First-principles data

NbTaSc2O8 (#3)
functional: PBEsol
average nearest-neighbor distance around Sc (CN = 6): 2.112 Å